Computed values

formula	symmetry	functional	net spin moment [μB/atom]
CeFeBr6	P-31m	r²SCAN+U+rVV10	0.00